{"formula": "TaV3Fe4P4", "sg": "No. 6", "xc": "MS1", "DOS near EF (about ±0.4 eV) [states/eV per atom]": 0.515}
{"formula": "Ti3Co4Cu", "sg": "No. 166", "case": "neutral vacancy on the Co sublattice (next to 6 Co, 1 Cu and 7 Ti), 32-atom simulation cell", "xc": "GGA-PBEsol", "DOS near EF (about ±0.4 eV) [states/eV per atom]": 0.699}